Simulation summary

## gas-phase ion-pair formation e⁻ + Ni(dmae)2 → Ni(dmae)⁻ + dmae⁺ (rearranged) + e⁻, dmae: 2-dimethylaminoethoxo
PBE0-D3(BJ)//ωB97X-D3(BJ) results
remark: not checked against measurements; a ground state's spin is unsure
thermochemical threshold energy at 0 K: 8.72 eV

## splitting of H2* into 2 H* on CoAl(110) terminated by both Al and Co, with Cl precoverage of 7.7 per nm², 0.91 nm² cell
harmonic transition-state theory on rev-vdW-DF2 results
remark: this method missed its lab check on clean surfaces' barriers; the program warned about an electronic state
log10 of the backward rate constant in s⁻¹ (300 °C, per site at unit coverages): -4.5
log10 of the reaction probability per collision from the gas (300 °C, if the layer doesn't block it): -11.6

## bare TiN(100) surface, surface Ti atom (bonded to 5 N and H; 0.1 Å below the adsorbate-free surface's top heavy atom) beside the adsorbed product of the step Si2H6 → SiH3* + SiH3*, coverage 0.86 per nm²
PBEsol ΔSCF on r²SCAN+rVV10 geometries results
remark: its lab check passed, but had no case like this; its calibration, in a metal, may not carry over; the product may have lower forms
core-level Ti 2p3/2 binding energy (from the Fermi level, calibrated to one measured line): 454.70 eV

## wurtzite AlN (space group P63mc), Ag on Al's site, charge +1, spin 3/2, about C3v symmetry, nucleus: Al with 4 N at 1.87 to 1.89 Å, 3.17 Å from the atom with the most spin, mean of 6 alike
r²SCAN on HSE06 geometries results
quadrupole coupling eQVzz/h of ²⁷Al: -2.84 MHz
net spin on the atom (in its Voronoi cell): 0.003 electrons